Calculated properties

With MACE-MPA-0 (machine-learned potential), we obtain for V$_{10}$NiPt intermetallic (P-1) (remark: doubtful: the cell and its end members may not have kept one structure) a formation energy referenced to the C2/m phases of V$_{5}$Pt and V$_{5}$Ni of -4.128 meV per atom.